First-principles data

With PBEsol, we obtain for Sr2PtH6 (space group Fm-3m, cubic) an electron-phonon resistivity at 300 K of 110.3 micro-ohm cm.

With PBEsol, we obtain for Th2BeAlSi2 (space group Imm2, orthorhombic) an electron-phonon resistivity at 300 K of 18.6 micro-ohm cm.

With PBEsol, we obtain for Ti3B2C2 (space group R-3m, rhombohedral) an electron-phonon resistivity at 300 K of 8.0 micro-ohm cm.

Calculations on La2OsN4 (space group I4/mmm, tetragonal) with r2SCAN yield an electron-phonon resistivity at 300 K of 36.2 micro-ohm cm.

Calculations on LiMgRuGa (space group F-43m, cubic) with PBEsol yield an electron-phonon resistivity at 300 K of 9.2 micro-ohm cm.

Calculations on LiGa2Al (space group P4/mmm, tetragonal) with r2SCAN yield an electron-phonon resistivity at 300 K of 6.0 micro-ohm cm.

Calculations on SrNiSi3 (space group I4mm) with PBEsol yield an electron-phonon resistivity at 300 K of 17.8 micro-ohm cm.

Calculations on KIr2As2 (space group I4/mmm) with PBEsol yield an electron-phonon resistivity at 300 K of 31.9 micro-ohm cm.

With r2SCAN, we obtain for ThB2C (space group Pmma, orthorhombic) an electron-phonon resistivity at 300 K of 16.1 micro-ohm cm.

Calculations on BaAl4 (space group I4/mmm, tetragonal) with r2SCAN yield an electron-phonon resistivity at 300 K of 24.3 micro-ohm cm.

Calculations on RbIrSn2 (space group Cmcm) with r2SCAN yield an electron-phonon resistivity at 300 K of 55.9 micro-ohm cm.

With r2SCAN, we obtain for Lu2PBr2 (space group P-3m1) an electron-phonon resistivity at 300 K of 29.4 micro-ohm cm.

With PBEsol, we obtain for TiNb2Au2 (space group I4mm) an electron-phonon resistivity at 300 K of 32.7 micro-ohm cm.

Calculations on A15 Nb3Ir with r2SCAN yield an electron-phonon resistivity at 300 K of 30.1 micro-ohm cm.

Calculations on ScMgRh2 (space group Fm-3m, cubic) with r2SCAN yield an electron-phonon resistivity at 300 K of 4.7 micro-ohm cm.

Calculations on NaGa4 (space group I4/mmm, tetragonal) with PBEsol yield an electron-phonon resistivity at 300 K of 13.7 micro-ohm cm.